{"formula": "rhombohedral VWC2", "sg": "R-3m, rhombohedral", "case": "same cell size and shape as WTiC2", "xc": "hybrid DFT (HSE06)", "density of states within about 0.2 eV of the Fermi level [states/eV per atom]": 0.446, "mean Fermi velocity [10⁵ m/s]": 6.947}